According to r2SCAN+rVV10, a surface Zn atom (bonded to H and 3 O; 1.1 Å below the adsorbate-free surface's top heavy atom) beside intact adsorbed SiH2I2 on pristine surface of amorphous InGaZnO4 (coverage 0.86 per nm²) (remark: one small patch, and a learned potential made the glass; at best metastable, as a reacted form is lower) has a r(Zn-H) of 1.68 Å, a Zn-O bond length (min) of 1.82 Å and a longest Zn–O bond length of 2.16 Å.

At the HSE06 (partly with r2SCAN force constants) + T-matrix and Boltzmann transport level, Al-site Ce (Ce_Al) in sapphire (Al2O3) (charge +1, no free-carrier scattering, 1e20 defects/cm³) (remark: the same calculation in r2SCAN missed its lab check on dopants that give free carriers) shows an average phonon-defect relaxation rate 1/τ at 2 THz, mass mismatch only of 1.9 ns⁻¹, an average phonon-defect relaxation rate 1/τ at 3 THz, mass mismatch only of 20 ns⁻¹, an average phonon-defect relaxation rate 1/τ at 4 THz, mass mismatch only of 250 ns⁻¹, an average phonon-defect relaxation rate 1/τ at 6 THz, mass mismatch only of 110 ns⁻¹, an average phonon-defect relaxation rate 1/τ at 8 THz, mass mismatch only of 72 ns⁻¹ and an average phonon-defect relaxation rate 1/τ at 12 THz, mass mismatch only of 42 ns⁻¹.

At the r2SCAN+rVV10 level, wurtzite GaN alloyed with Sc at 4.17% of the cation sites (stress-free, one quasi-random Ga46Sc2N48 cell) shows an effective coordination number (ECN) of Ga of 4.0, an average bond length of Ga of 1.946 Å, an effective coordination number (ECN) of Sc of 4.0, an average bond length of Sc of 2.060 Å, an effective coordination number (ECN) of N of 4.0 and an average bond length of N of 1.949 Å.

At the transition-state theory on optB88-vdW//r2SCAN+rVV10 level, MoF6 adsorbed on a full inhibitor layer of ethanol (bound by EtOH → C2H5O* + ½ H2; 6.7 per nm²), less one molecule per cell, on clean TiN (100) facet (1.78 nm² cell, gas at 10 Pa) (remark: not checked against measurements; with estimated vibrations) shows a common logarithm of the fraction of sites occupied by the intact molecule at equilibrium at 400 °C, disregarding reactions of 0.0.

At the ωB97M-V//ωB97X-D3(BJ) level, the gas-phase dissociative electron attachment e⁻ + MoCp(CO)(NO) → Mo(CO)(NO) + Cp⁻ (remark: not checked against measurements; the double hybrid and the other functionals disagree; a ground state's spin is unsure) shows a thermodynamic threshold energy at 0 K of 2.79 eV.

According to r2SCAN+rVV10, monoclinic (P21/c) Hf0.5Zr0.5O2 with Y on 6.25% of the cation sites, Ga on 6.25% of the cation sites and compensating vacancies on 3.12% of the O sites (stress-free, one quasi-random Hf14Zr14Y2Ga2O62 cell) has an average Born effective charge of Y of 3.92 e, an average Born effective charge of Hf of 5.07 e, an average Born effective charge of Zr of 5.21 e, an average Born effective charge of Ga of 3.49 e and an average Born effective charge of O of -2.56 e.

According to DFT (r2SCAN), hydrogen trapped by the zirconium vacancy in zirconium silicide (ZrSi2) [Cmcm, #63] (H next to 1 Si and 1 Zr, including the vacancy's formation, H taken from H2 gas, removed Zr referred to the pure element) (remark: not checked against measurements) has a heat of solution without zero-point correction of 4.15 eV.

At the rev-vdW-DF2 level, single Ca atom on freestanding 1H-NbS2 monolayer with an S divacancy formed by removing the top and bottom S atoms of one column (where it lands, in a periodic sheet of 46 atoms) shows a Φ (atom side) of 5.02 eV.

According to rev-vdW-DF2, the reaction C2H5* → CH3CH* + H* on Si-terminated TiSi(210) (axes b < c < a) (remark: not checked against measurements) has a reaction energy with each species adsorbed separately of -0.27 eV.

At the HSE06 (relaxed in HSE06) level, O-vacancy defect in a-In-Ga-Zn-O of metal composition In:Ga:Zn = 1:2:1 (atomic) (Fermi level at the conduction band minimum, against ½O2) (remark: a learned potential made the glass; not checked against measurements) shows a standard deviation of the formation energy over sites, charge state +2 of 0.76 eV and a standard deviation of the formation energy over sites, charge state 0 of 0.29 eV.

According to ωB97X-D3(BJ), gaseous WF3(NH2)⁺ (doublet, cation of: amidotrifluorotungsten) has a largest fluorine–tungsten–nitrogen bond angle of 104 °.

According to scalar-relativistic PBE0, a neutral K atom interacting with a neutral Ca atom in vacuum (lowest electronic state found, relative to the separate atoms) (remark: not checked against measurements) has an interaction energy at a separation of 3 Å of 0.640 eV, an interaction energy at a separation of 3.25 Å of 0.231 eV, an interaction energy at a separation of 3.5 Å of -0.019 eV and an interaction energy at a separation of 3.75 Å of -0.155 eV.

According to harmonic transition-state theory on rev-vdW-DF2, Cu(111): Si2H6* → 2 SiH3* (remark: this method missed its lab check on barriers; it probably has a faster way to split) has a lg(k_rev/s⁻¹) at 300 °C, site-normalised, unit coverages of 9.7 and a log10 of the reaction probability per incident gas molecule at 300 °C of 0.0.

At the PBEsol on HSE06 geometries level, a defect pair of substitutional B and a Cr interstitial (B_Si–Cr_i) in diamond cubic Si [Fd-3m, #227] (charge +1, spin 2, about Cs symmetry) shows a total spin population on the B atoms of 0.06 electrons, a total spin population on the Cr atoms of 2.85 electrons and a total spin population on the Si atoms of 1.10 electrons.

At the transition-state theory on ωB97M-V//r2SCAN+rVV10 level, aniline adsorbed on GaN(0001) with 3/4 ML OH and 1/4 ML H2O on the top-layer Ga atoms (1.05 nm² cell) (remark: not checked against measurements; the polar slab has an unscreened field; the slab has a lower form) shows an Arrhenius parameter Ea of molecular desorption at 250 °C of 0.62 eV, a log10(k_des/s⁻¹) for molecular desorption at 150 °C of 10.1, a log10(k_des/s⁻¹) for molecular desorption at 250 °C of 11.5, a log10(k_des/s⁻¹) for molecular desorption at 350 °C of 12.5 and a log10(k_des/s⁻¹) for molecular desorption at 450 °C of 13.1.

At the LAK on r2SCAN geometries level, an O atom (bonded to 3 In at 2.02 to 2.20 Å) in glassy In2O3 (defect-free, quenched sample 4) (remark: such values missed their lab check; a learned potential made the glass) shows a C_Q(¹⁷O) of 5.17 MHz.

At the r2SCAN+rVV10 level, polar orthorhombic (Pca2_1) Hf0.5Zr0.5O2, La on 6.25% of cation sites, Ge on 3.12% of cation sites, compensating O vacancies on 1.56% of O sites (stress-free, one quasi-random Zr15Hf14La2GeO63 cell) shows a mass density of 7.891 g/cc and an effective polar phonon wavenumber of 292 1/cm.

According to DFT (r2SCAN), tetragonal (P42/nmc) ZrO2 with Ba on 3.12% of the cation sites and compensating vacancies on 1.56% of the O sites (clamped to the polar phase's (001) plane at -1% biaxial strain, in its own lowest orientation, one quasi-random Zr31BaO63 cell) (remark: the same calculation in r2SCAN+rVV10 missed its lab check; linear only in small fields) has a ⟨ε^S⟩, static relative permittivity of 50.8, a strain-clamped static relative permittivity normal to the film, fourfold axis perpendicular to the film normal of 65.1, a lowest principal low-frequency permittivity at constant strain, electronic plus ionic of 20.8, an intermediate principal static dielectric constant at constant strain of 60.9 and a maximum principal static dielectric constant, strain-clamped of 70.7.

According to harmonic transition-state theory on RPBE//rev-vdW-DF2, the reaction CH2CH* → CH2C* + H* on Co/Si-terminated CoSi(100) has a log10 k_fwd (s⁻¹) at 200 °C of -0.2, a log10 k_fwd (s⁻¹) at 300 °C of 2.1, a log10 k_fwd (s⁻¹) at 400 °C of 3.8 and a lg(k_rev/s⁻¹) at 300 °C, site-normalised, unit coverages of 8.9.

According to DD-RSH-CAM, Ru on Al's site in rhombohedral LaAlO3 [R-3c] (remark: a further charge may be stable) has a minimum stable charge state of -1 e.

At the LAK on r2SCAN geometries level, an In atom (bonded to 5 O; 3.57 Å from the defect) at interstitial H (charge -1; as a hydroxyl; nearest metals In at 2.6 Å, Zn at 2.6 Å, In at 2.7 Å, In at 2.8 Å and Zn at 2.9 Å) in a-InGaZnO (In:Ga:Zn = 10:1:1) (remark: such values missed their lab check, which had only other elements; a learned potential made the glass; it may ionize in a larger cell; metals trap two of the electrons, and in HSE06 such forms are almost never as stable as charge +1) shows a ¹¹⁵In quadrupolar coupling constant C_Q of -263 MHz.

According to r2SCAN (VASP), Rh_Al at the (111) CTB in Al [Fm-3m, #225] (remark: this method missed its lab check) has a Δγ per 1% of sites (dilute random solution estimate) of 6.3 mJ/m².

According to CCSD(T)//ωB97X-D3(BJ), the formation of the CF3CO⁺/F⁻ ion pair in electron collisions with free CF3COF molecules (parent molecule: trifluoroacetyl fluoride) (remark: not checked against measurements) has a thermodynamic threshold energy at 0 K of 10.26 eV.

At the r2SCAN on r2SCAN+rVV10 geometries level, a free-standing ZrO2 slab (parent phase: tetragonal P42/nmc, orientation: (100), cation layers: 8) (indexed on a 3.6 × 3.6 × 5.2 Å cell, with 3 NH3 taken up on each face per 37 Å² cell) (remark: not checked against measurements) shows an E_surf (mean of both faces, relative to the crystal and free NH3 at 0 K) of 0.34 J/m², an energy above the monoclinic bulk (space group P21/c), with NH3 referenced to the free molecule at 0 K of 179.4 meV per cation and an E(parent bulk) − E(monoclinic P21/c bulk) of 79.8 meV per cation.

At the r2SCAN+rVV10//rev-vdW-DF2 level, the reaction SiF3N(CH3)2* → SiF2N(CH3)2* + F* on Si-terminated CoSi2(111) (remark: not checked against measurements) shows a reaction energy with each species adsorbed separately of -0.90 eV.

At the optB88-vdW//rev-vdW-DF2 level, the reaction SiH3N(CH3)2* → SiH2N(CH3)2* + H* on Ni-terminated δ-Ni2Si(100) (axes b < a < c) precovered with 1.3 iPr-amd per nm² (1.57 nm² cell, iPr-amd: N,N'-diisopropylacetamidinate) (remark: the same calculation in rev-vdW-DF2 missed its lab check on clean surfaces' barriers; the surface itself rearranges; the layer rearranges into a higher form than its reference, and a lower one may exist) shows an Ea from the adsorbed reactant of 0.33 eV.

According to r2SCAN + spin-orbit coupling + Boltzmann transport with a constant mean free path, ThCr2Si2-type LaPd2As2 (r2SCAN structure) (remark: not checked against measurements) has a transverse ordinary magnetoresistance Δρ/ρ0 (three-axis mean, B × mean free path = 100 T·nm) of 0.86 %, a transverse ordinary magnetoresistance Δρ/ρ0 (three-axis mean, B × mean free path = 1000 T·nm) of 22 %, a three-axis-averaged longitudinal orbital magnetoresistance at Bλ = 100 T·nm of 0.51 % and a three-axis-averaged longitudinal orbital magnetoresistance at Bλ = 1000 T·nm of 12 %.

At the DFT (r2SCAN) level, tetragonal (P42/nmc) Hf0.5Zr0.5O2 with La on 6.25% of the cation sites, Al on 6.25% of the cation sites and compensating vacancies on 3.12% of the O sites (stress-free, one quasi-random Hf14Zr14La2Al2O62 cell) (remark: not checked against measurements; the tetragonal cell is distorted, and is tetragonal only on average) shows a calculated energy gap (counting any defect levels) of 4.42 eV.

According to scalar-relativistic r2SCAN, a neutral Re atom interacting with a neutral Pt atom in vacuum (lowest electronic state found, the interaction energy over the bare nuclei's repulsion) (remark: not checked against measurements) has a screening function at r = 0.45 Å of 0.0411, a screening function at r = 0.5 Å of 0.0320, a screening function at r = 0.6 Å of 0.0195, a screening function at r = 0.7 Å of 0.0125, a screening function at r = 0.8 Å of 0.00816 and a screening function at r = 0.9 Å of 0.00540.

According to r2SCAN-D4/SMD//B3LYP-D4, the reaction of H3O⁺(aq) with the SiO2 model cluster Si(OH)2F-OSi(OH)3 that hydrolyzes the Si–O bond (3 further explicit waters, etchant at 1 mol/L, an alternative to the lowest path found, associative path) (remark: this method missed its lab check; probably too high, as the hydronium must stay beside the bond) has an activation free energy at 25 °C (largest rise from the reactants or any earlier minimum) of 73.9 kJ/mol.

According to DFT (r2SCAN), an excess Cu atom in non-crystalline Ru70Ta30 (relaxed from the largest voids, mean over sites) (remark: a learned potential made the glass) has a Bader charge of Cu at its equilibrium site of -0.32 e, a VB(Cu), relaxed site of 12.2 Å3, an on-site magnetic moment of copper in its relaxed configuration of 0.0 Bohr magnetons and a d_min(Cu–X) at rest, X = any neighbouring atom of 2.47 Å.

According to LAK on r2SCAN geometries, an In atom (bonded to 5 O; 3.65 Å from the defect) at interstitial H (charge +1; as a hydroxyl; nearest metals Zn at 2.3 Å, In at 2.6 Å, In at 2.8 Å, Ga at 2.8 Å and Zn at 3.3 Å) in amorphous In-Ga-Zn oxide (In:Ga:Zn = 1:1:2) (remark: such values missed their lab check, which had only other elements; a learned potential made the glass) has a ¹¹⁵In quadrupolar coupling constant C_Q of -235 MHz.